First-principles data

PBEsol gives Zn2BeMgO4 (space group I-42m, tetragonal) a lowest optical phonon at the zone centre (negative if imaginary) of 164.6 cm⁻¹, a mean electronic relative permittivity of 3.822, a long-wavelength refractive index (mean over directions) of 1.955 and a birefringence (extraordinary less ordinary index) of 0.003. PET-OMAD-S (machine-learned potential) gives Pd3Se (space group I-4, tetragonal) a lowest optical phonon at the zone centre (negative if imaginary) of 39.16 cm⁻¹. PET-OMat-S (machine-learned potential) gives KTlCu2Cl4 (space group I222) a lowest optical phonon at the zone centre (negative if imaginary) of 27.82 cm⁻¹. PBEsol predicts that HgTl2Br4 (space group C2/m, monoclinic) has a lowest optical phonon at the zone centre (negative if imaginary) of 20.98 cm⁻¹, a mean electronic relative permittivity of 5.500 and a long-wavelength refractive index (mean over directions) of 2.345. PBEsol predicts that Zn3Ir2Ti3 (space group P-62m, hexagonal) has a lowest optical phonon at the zone centre (negative if imaginary) of 95.05 cm⁻¹. PBEsol gives SnHf6C (space group R-3, rhombohedral) a lowest optical phonon at the zone centre (negative if imaginary) of 51.97 cm⁻¹. PET-MAD-S 1.6 (machine-learned potential) gives ZrAg2Sr2S5 (space group C2/m, monoclinic) a lowest optical phonon at the zone centre (negative if imaginary) of 13.41 cm⁻¹. rVV10 gives ordered InTe0.125S0.25Se0.625 (space group Pm, monoclinic) a lowest optical phonon at the zone centre (negative if imaginary) of 31.30 cm⁻¹. SevenNet-l3i5 (machine-learned potential) gives Zr4ZnGaC2 (space group P-6m2) a lowest optical phonon at the zone centre (negative if imaginary) of 64.73 cm⁻¹. r2SCAN predicts that MnYGe (space group P4/nmm, tetragonal) (remark: doubtful) has a lowest optical phonon at the zone centre (negative if imaginary) of 109.6 cm⁻¹. PBEsol gives Sn2AsTe (space group R-3m, rhombohedral) a lowest optical phonon at the zone centre (negative if imaginary) of 60.64 cm⁻¹. PBEsol gives Y3CBi (space group P63/mmc, hexagonal) a lowest optical phonon at the zone centre (negative if imaginary) of 51.68 cm⁻¹. PET-OMAD-S (machine-learned potential) gives InGa2Te4 (space group I-42m) (remark: doubtful: it relaxed to a cell whose proportions differ from the given one's by over 8%) a lowest optical phonon at the zone centre (negative if imaginary) of 37.73 cm⁻¹. PET-MAD-S 1.6 (machine-learned potential) predicts that CuPtLa2Ge4 (space group Amm2, orthorhombic) has a lowest optical phonon at the zone centre (negative if imaginary) of 25.58 cm⁻¹. SevenNet-l3i5 (machine-learned potential) predicts that La4Mg5Ca (space group P4/mmm, tetragonal) has a lowest optical phonon at the zone centre (negative if imaginary) of 31.94 cm⁻¹. PET-OMat-S (machine-learned potential) gives CoPTe (space group P213) a lowest optical phonon at the zone centre (negative if imaginary) of 108.2 cm⁻¹. PET-MAD-S 1.6 (machine-learned potential) predicts that In2Zn2Mg2Sr (space group R-3m, rhombohedral) has a lowest optical phonon at the zone centre (negative if imaginary) of 45.13 cm⁻¹. PBEsol gives PtTi2ScN (space group I4/mcm, tetragonal) a lowest optical phonon at the zone centre (negative if imaginary) of 70.04 cm⁻¹. PBEsol predicts that PdLa2Ge2 (space group C2/m, monoclinic) has a lowest optical phonon at the zone centre (negative if imaginary) of 28.49 cm⁻¹. PET-OMAD-S+D3(BJ) (machine-learned potential) predicts that InCdRbCl6 (space group P312, trigonal) has a lowest optical phonon at the zone centre (negative if imaginary) of 32.56 cm⁻¹. PBEsol gives Mo3V3Sb2 (space group R32, rhombohedral) a lowest optical phonon at the zone centre (negative if imaginary) of 115.9 cm⁻¹. PET-OMAD-S (machine-learned potential) gives Sn2GaLa6 (space group P-62m, hexagonal) a lowest optical phonon at the zone centre (negative if imaginary) of 21.66 cm⁻¹. MACE-MPA-0 (machine-learned potential) predicts that Bi3Pd4 (space group I4/mmm, tetragonal) has a lowest optical phonon at the zone centre (negative if imaginary) of 31.44 cm⁻¹. MACE-MPA-0 (machine-learned potential) gives NbRhO4 (space group P2/c, monoclinic) a lowest optical phonon at the zone centre (negative if imaginary) of 86.16 cm⁻¹. PBEsol predicts that ordered Mg0.2Cd0.8Se0.4Te0.6 (space group Cm, monoclinic) has a lowest optical phonon at the zone centre (negative if imaginary) of 32.85 cm⁻¹. PBEsol predicts that AlGa2Fe6 (space group C2/m, monoclinic) has a lowest optical phonon at the zone centre (negative if imaginary) of 58.59 cm⁻¹. MACE-MPA-0 (machine-learned potential) gives AgLa3O6 (space group P2/m, monoclinic) a lowest optical phonon at the zone centre (negative if imaginary) of 29.30 cm⁻¹. PBEsol predicts that Fe2CaSiP (space group I4mm, tetragonal) has a lowest optical phonon at the zone centre (negative if imaginary) of 208.5 cm⁻¹. PET-OMat-S (machine-learned potential) gives NiZr2Si2 (space group C2/m, monoclinic) a lowest optical phonon at the zone centre (negative if imaginary) of 116.6 cm⁻¹. PET-OMat-S (machine-learned potential) gives ZnLaAsN (space group R3m, rhombohedral) a lowest optical phonon at the zone centre (negative if imaginary) of 77.91 cm⁻¹. PET-OMAD-S (machine-learned potential) gives LaSc5Al4 (space group P4/mmm) a lowest optical phonon at the zone centre (negative if imaginary) of 53.41 cm⁻¹. PBEsol gives HgIn4Te3 (space group P2/c, monoclinic) a lowest optical phonon at the zone centre (negative if imaginary) of 23.99 cm⁻¹.